With SevenNet-l3i5 (machine-learned potential), we obtain for tetragonal InSc<sub>2</sub>Zn [#123] a C44 of 26.64 GPa, a Poisson's ratio (Hill) of 0.373, a longitudinal sound speed in the polycrystalline material of 3.986 km/s, an aggregate shear-wave velocity V<sub>S</sub> of 1.795 km/s and a Debye temperature from elastic constants of 219.2 K. With PET-OMAD-S (machine-learned potential), we obtain for In2Ga2AlSb5 [I-4m2] a C44 of 30.07 GPa, a Poisson's ratio (Hill) of 0.278, an empirically estimated Vickers hardness of 3.461 GPa, a longitudinal sound speed in the polycrystalline material of 3.720 km/s, an aggregate shear-wave velocity V<sub>S</sub> of 2.063 km/s and a Debye temperature from elastic constants of 217.8 K. Calculations on MgCd4Se5 [R3m] with PET-MAD-S 1.6 (machine-learned potential) yield a C44 of 13.99 GPa, a Poisson's ratio (Hill) of 0.350, a longitudinal sound speed in the polycrystalline material of 3.695 km/s, an aggregate shear-wave velocity V<sub>S</sub> of 1.773 km/s and a Debye temperature from elastic constants of 194.7 K. Calculations on Hg2Zn2S3Se [P3m1] with PET-OMat-S (machine-learned potential) yield a C44 of 16.23 GPa, a Poisson's ratio (Hill) of 0.339, a longitudinal sound speed in the polycrystalline material of 3.625 km/s, an aggregate shear-wave velocity V<sub>S</sub> of 1.790 km/s and a Debye temperature from elastic constants of 206.5 K. With MACE-MPA-0 (machine-learned potential), we obtain for hexagonal NiYZn<sub>4</sub> [#187] a C44 of 55.84 GPa, a Poisson's ratio (Hill) of 0.261, a longitudinal sound speed in the polycrystalline material of 4.765 km/s, an aggregate shear-wave velocity V<sub>S</sub> of 2.709 km/s and a Debye temperature from elastic constants of 355.8 K. With PBE0, we obtain for rhombohedral LaO<sub>6</sub>RuSr<sub>2</sub> [#148] (remark: not the ground state) a C44 of 42.11 GPa, a maximum phonon frequency at Γ (simulation cell) of 748.3 cm⁻¹, a largest local magnetic moment (spin contribution) of 1.908 Bohr magnetons, a Poisson's ratio (Hill) of 0.342, a longitudinal sound speed in the polycrystalline material of 5.767 km/s and an aggregate shear-wave velocity V<sub>S</sub> of 2.828 km/s. With PET-MAD-S 1.6 (machine-learned potential), we obtain for tetragonal Al<sub>2</sub>CdZn<sub>2</sub> [#139] a C44 of 10.88 GPa and a Poisson's ratio (Hill) of 0.412. Calculations on Pb4CdTe5 [I4/mmm] with GFN1-xTB (tight binding) yield a C44 of 10.83 GPa, a Poisson's ratio (Hill) of 0.320, a longitudinal sound speed in the polycrystalline material of 3.766 km/s, an aggregate shear-wave velocity V<sub>S</sub> of 1.939 km/s and a Debye temperature from elastic constants of 208.0 K. With HSE, we obtain for cubic IrNi<sub>7</sub> [#225] a C44 of 102.2 GPa, a largest local magnetic moment (spin contribution) of 1.143 Bohr magnetons, a Poisson's ratio (Hill) of 0.333, a longitudinal sound speed in the polycrystalline material of 4.942 km/s, an aggregate shear-wave velocity V<sub>S</sub> of 2.471 km/s and a Debye temperature from elastic constants of 363.3 K. Calculations on tetragonal Ca<sub>2</sub>HgNP [#123] with PET-OMAD-S (machine-learned potential) yield a C44 of 40.20 GPa, a Poisson's ratio (Hill) of 0.249, a longitudinal sound speed in the polycrystalline material of 4.839 km/s, an aggregate shear-wave velocity V<sub>S</sub> of 2.798 km/s and a Debye temperature from elastic constants of 344.8 K. With GGA-PBEsol, we obtain for trigonal CoO<sub>6</sub>P<sub>2</sub> [#162] (remark: not the ground state) a C44 of 69.75 GPa, a largest local magnetic moment (spin contribution) of 2.601 Bohr magnetons, a Poisson's ratio (Hill) of 0.269, a longitudinal sound speed in the polycrystalline material of 8.647 km/s, an aggregate shear-wave velocity V<sub>S</sub> of 4.861 km/s and a Debye temperature from elastic constants of 786.5 K. With MACE-MPA-0 (machine-learned potential), we obtain for trigonal CsLaMo<sub>2</sub>O<sub>8</sub> [#164] a C44 of 15.29 GPa, a Poisson's ratio (Hill) of 0.248, a longitudinal sound speed in the polycrystalline material of 3.428 km/s, an aggregate shear-wave velocity V<sub>S</sub> of 1.984 km/s and a Debye temperature from elastic constants of 226.0 K. Calculations on tetragonal AcLiPb<sub>2</sub>Se<sub>4</sub> [#139] with SevenNet-l3i5 (machine-learned potential) yield a C44 of 14.10 GPa, a Poisson's ratio (Hill) of 0.271, a longitudinal sound speed in the polycrystalline material of 3.130 km/s, an aggregate shear-wave velocity V<sub>S</sub> of 1.756 km/s and a Debye temperature from elastic constants of 188.9 K. Calculations on In4AlSb5 [I-4m2] with GGA-PBEsol yield a C44 of 28.61 GPa, a Poisson's ratio (Hill) of 0.288, an empirically estimated Vickers hardness of 3.324 GPa, a longitudinal sound speed in the polycrystalline material of 3.688 km/s, an aggregate shear-wave velocity V<sub>S</sub> of 2.012 km/s and a Debye temperature from elastic constants of 207.4 K. With PET-MAD-S 1.6 (machine-learned potential), we obtain for Ga6AlBi7 [R3m] a C44 of 20.27 GPa, a Poisson's ratio (Hill) of 0.268, a longitudinal sound speed in the polycrystalline material of 3.264 km/s, an aggregate shear-wave velocity V<sub>S</sub> of 1.838 km/s and a Debye temperature from elastic constants of 191.5 K. With MACE-MPA-0 (machine-learned potential), we obtain for tetragonal Al<sub>3</sub>CoRe<sub>2</sub> [#123] a C44 of 130.9 GPa and a Poisson's ratio (Hill) of 0.384. With GGA-PBEsol, we obtain for Ba3Mg2Cu2Bi4 [P-3m1] a C44 of 26.82 GPa, a Poisson's ratio (Hill) of 0.242, a longitudinal sound speed in the polycrystalline material of 3.232 km/s, an aggregate shear-wave velocity V<sub>S</sub> of 1.886 km/s and a Debye temperature from elastic constants of 197.9 K. Calculations on tetragonal BIrNi<sub>2</sub>Zn [#123] with PET-OMat-S (machine-learned potential) yield a C44 of 55.91 GPa, a Poisson's ratio (Hill) of 0.320, a longitudinal sound speed in the polycrystalline material of 5.287 km/s, an aggregate shear-wave velocity V<sub>S</sub> of 2.722 km/s and a Debye temperature from elastic constants of 396.6 K. Calculations on trigonal F<sub>6</sub>SrZn<sub>2</sub> [#162] with PET-MAD-S 1.6 (machine-learned potential) yield a C44 of 38.53 GPa, a Poisson's ratio (Hill) of 0.338, a longitudinal sound speed in the polycrystalline material of 5.043 km/s, an aggregate shear-wave velocity V<sub>S</sub> of 2.494 km/s and a Debye temperature from elastic constants of 344.5 K. Calculations on tetragonal CaMoO<sub>4</sub> [#141] with r²SCAN yield a C44 of 26.12 GPa, a maximum phonon frequency at Γ (simulation cell) of 941.5 cm⁻¹, a Poisson's ratio (Hill) of 0.334, a longitudinal sound speed in the polycrystalline material of 5.693 km/s, an aggregate shear-wave velocity V<sub>S</sub> of 2.842 km/s and a Debye temperature from elastic constants of 385.1 K. Experiment gives CaMoO4 (I41/a) a Poisson's ratio of 0.29, a longitudinal speed of sound of 5.634 km/s (293 K, Hill average from single-crystal elastic constants) and a Debye temperature of 432.8 K (298 K, from elastic constants, Hill average from single-crystal elastic constants, ultrasonic pulse). Experiment gives CaMoO4 (tetragonal, I41/a) a transverse speed of sound of 3.066 km/s (single crystal, 298 K, Hill average of single-crystal constants, adiabatic, ultrasonic pulse). Calculations on tetragonal AsLa<sub>2</sub>Se [#123] with PET-OMat-S (machine-learned potential) yield a C44 of 21.73 GPa, a Poisson's ratio (Hill) of 0.276, a longitudinal sound speed in the polycrystalline material of 4.325 km/s, an aggregate shear-wave velocity V<sub>S</sub> of 2.406 km/s and a Debye temperature from elastic constants of 259.7 K. With GGA-PBEsol, we obtain for Mn3Ni [Pm-3m] (remark: doubtful) a C44 of 220.1 GPa, a Poisson's ratio (Hill) of 0.271, a longitudinal sound speed in the polycrystalline material of 7.534 km/s, an aggregate shear-wave velocity V<sub>S</sub> of 4.221 km/s and a Debye temperature from elastic constants of 643.6 K. Calculations on hexagonal As<sub>2</sub>NbZr [#186] with SevenNet-l3i5 (machine-learned potential) yield a C44 of 98.83 GPa, a Poisson's ratio (Hill) of 0.352, a longitudinal sound speed in the polycrystalline material of 5.197 km/s, an aggregate shear-wave velocity V<sub>S</sub> of 2.483 km/s and a Debye temperature from elastic constants of 309.9 K. With MACE-MPA-0 (machine-learned potential), we obtain for RhNiHg2 [P4/mmm] (remark: doubtful: it relaxed to a cell whose proportions differ from the given one's by over 8%) a C44 of 74.16 GPa, a Poisson's ratio (Hill) of 0.390, a longitudinal sound speed in the polycrystalline material of 3.425 km/s, an aggregate shear-wave velocity V<sub>S</sub> of 1.453 km/s and a Debye temperature from elastic constants of 191.2 K.